Simulation summary

formula & space group & system & theory & remark & calculated band gap [eV] \\
\hline
Ag$_{2}$CdGeS$_{2}$Te$_{2}$ & Fmm2 & - & DFT-HSE06 & - & 0.5 \\
WNi$_{2}$ intermetallic & Immm & under biaxial strain of +1% in the (001) plane & optB88-vdW & - & 0.0 \\
ordered In$_{0.25}$Ga$_{0.75}$P & Pmm2 & - & r2SCANh & - & 2.2 \\
GeN$_{4}$SiZn$_{2}$ & I$\bar{4}$ & - & DD-RSH-CAM & - & 4.6 \\
Cd$_{2}$S$_{4}$SeZn$_{3}$ & Imm2 & - & DD-RSH-CAM & - & 2.8 \\
ZrNbN2 & P-6 & - & DFT-HSE06 & - & 0.0 \\
francium thallium niobium selenide FrTl$_{2}$NbSe$_{4}$ & I$\bar{4}$2m & - & DD-r2SCANH & - & 3.4 \\
Li$_{2}$MgSSe$_{3}$Si & Cm & - & DFT-HSE06 & - & 3.5 \\
SnGeSi4 & P3m1 & +1.6% uniaxial strain along [0001], other dimensions held & DFT-HSE06 & doubtful & 0.3 \\
ordered PbSe$_{0.25}$Te$_{0.75}$ & R$\bar{3}$m & - & LC-ωPBE & - & 4.8 \\
CNRuTi & R$\bar{3}$m & - & DFT-HSE06 & - & 0.0 \\
La$_{2}$InCd intermetallic & P4/mmm & - & HISS & - & 0.0 \\